Computed values

r2SCAN run on CsKHgPb (Ama2) (remark: without LO-TO splitting) finished: highest zone-center phonon frequency = 134 cm⁻¹
SCAN0 run on LaLuAl2O6 (P4/mmm), under 12 GPa finished: calculated smallest direct gap = 6.355 eV